First-principles data

With rev-vdW-DF2, we obtain for the reaction Ru(PhEt)* → Ru* + PhEt* on Ru(10-15) (PhEt: ethylbenzene) (remark: the barrier may be too low, as DFT didn't follow the whole path) a breaking Ru-C bond distance at the TS of 3.13 Å, an imaginary frequency of the transition state (magnitude, rigid slab) of 19 cm-1, a net atomic Bader charges summed over the adsorbate in the transition state of -0.52 e and a ΔZPE‡ (forward) of -0.05 eV.